First-principles data

Compound	Method	Remark	Result	observed
P-3m1 Pr2O2S(01-11) on P4mm BaTiO3(100)	r²SCAN+rVV10 with HSE06 band edges	4f levels left out	valence-band edge of Pr2O2S above that of BaTiO3 0.840 eV; conduction-band edge of Pr2O2S above that of BaTiO3 1.43 eV	-
Mn5Si3-type pentatitanium trisilicide	r2SCAN meta-GGA	-	theoretical density 4.38 g/cc; energy above the convex hull of competing phases -38 meV/atom; cohesive energy (E_coh) 5.47 eV per atom; electronic density of states at the Fermi level N(EF) 0.49 per eV per atom	density 4.32 g/cm³ (pycnometry)